compound	symmetry	case	functional	result	expt.
TaMo3S8	P-6m2	+3% biaxial strain in the (0001) plane	PBE+D3(BJ)	unit cell dimension a 3.283 angstrom; cell length c 23.83 angstrom; ρ_calc 5.415 g cm⁻³; average nearest-neighbor distance ⟨d_NN⟩ 2.439 angstrom; shortest Mo–neighbor distance in the first coordination shell 2.430 angstrom; distance from Mo to its farthest first-shell neighbor 2.432 angstrom	-
Co2SSb2O	Pm	-	PBE	unit cell dimension a 4.700 angstrom; length of lattice vector b 3.569 angstrom; cell length c 5.721 angstrom; ρ_calc 7.086 g cm⁻³; average nearest-neighbor distance ⟨d_NN⟩ 2.219 angstrom; lattice parameter β (conventional cell) 90.79 °	-
Rb2Mn3ZrF12	R-3m	-	PBE+U	unit cell dimension a 7.686 angstrom; cell length c 20.09 angstrom	-
copper gallium indium selenide (Cu2GaInSe4)	I-4	-2.4% biaxial strain in the (001) plane	PBEsol	unit cell dimension a 5.526 angstrom; cell length c 11.70 angstrom; ρ_calc 5.833 g cm⁻³; average nearest-neighbor distance ⟨d_NN⟩ 2.408 angstrom; shortest Ga–neighbor distance in the first coordination shell 2.431 angstrom; distance from Ga to its farthest first-shell neighbor 2.431 angstrom	-
magnesium germanium nitride (MgGeN2)	R3m	+1% biaxial strain in the (0001) plane	PBE	unit cell dimension a 3.267 angstrom; cell length c 16.27 angstrom; ρ_calc 4.140 g cm⁻³; average nearest-neighbor distance ⟨d_NN⟩ 1.902 angstrom; shortest Mg–neighbor distance in the first coordination shell 2.020 angstrom; distance from Mg to its farthest first-shell neighbor 2.165 angstrom	unstrained MgGeN2 (Pna21): density 4.41 g/cm³ (X-ray density, X-ray powder diffraction)
Ni8GeSi3	Imm2	at 4 GPa	PBEsol	unit cell dimension a 3.875 angstrom; length of lattice vector b 9.810 angstrom; cell length c 6.719 angstrom; ρ_calc 8.146 g cm⁻³; average nearest-neighbor distance ⟨d_NN⟩ 2.299 angstrom	-
indium aluminum nitride (InAl2N3)	Cmc21	-	r²SCAN	unit cell dimension a 3.229 angstrom; length of lattice vector b 17.18 angstrom; cell length c 5.152 angstrom; ρ_calc 4.900 g cm⁻³; average nearest-neighbor distance ⟨d_NN⟩ 1.928 angstrom; shortest In–neighbor distance in the first coordination shell 2.118 angstrom	-
Hf4CoCu	C2/m	-1.5% uniaxial strain along [010]	PBE	unit cell dimension a 11.35 angstrom; length of lattice vector b 3.133 angstrom; cell length c 6.393 angstrom; ρ_calc 12.74 g cm⁻³; average nearest-neighbor distance ⟨d_NN⟩ 2.777 angstrom; shortest Cu–neighbor distance in the first coordination shell 2.807 angstrom	-